Calculated properties

r2SCAN predicts that CaIr2Zn4 [I4/mmm] has a volume of 15.6 Å³ per atom.

HSE06 gives CaSrZnBi2 [Cmc2_1] a formation energy of -0.76 eV per atom.